First-principles data

- hafnium zirconium iridium silicide Hf4Zr3IrSi8 (Pm, no. 6): r2SCAN average bond length from Zr to its 7 closest atoms 2.759 Å
- Hf4ZrSc3Si4Ge4 (Cm, no. 8): PBEsol average bond length from Zr to its 7 closest atoms 2.789 Å, average bond length from Sc to its 7 closest atoms 2.786 Å
- Hf3ZrC2Si2 (Pm, no. 6): r2SCAN average bond length from Zr to its 7 closest atoms 2.613 Å, average bond length from Hf to its 7 closest atoms 2.619 Å
- zirconium vanadium sulfide ZrVS4 (Pc, no. 7): PBEsol average bond length from Zr to its 7 closest atoms 2.592 Å
- ZrWO4 (Pc): PBEsol average bond length from Zr to its 7 closest atoms 2.149 Å, average bond length from W to its 7 closest atoms 2.068 Å
- ZrSn3Si4S2O14 (Pm, no. 6): r2SCAN average bond length from Zr to its 7 closest atoms 2.216 Å, average bond length from Sn to its 7 closest atoms 2.241 Å
- HfZr3O8 (P1): PBE average bond length from Zr to its 7 closest atoms 2.179 Å